Computed values

[r2SCAN] single Cl-for-O substitution in a low-density model of amorphous InGaZnO₄ at 4.75 g/cm³, O site originally coordinated by Ga (1.80 Å) and two Zn (1.91 and 2.10 Å) (remark: a learned potential made the glass; not checked against measurements; one site in one model; in a larger cell the conduction band may take its electrons): transition level ε(1+/1−) measured down from the CBM = -0.60 eV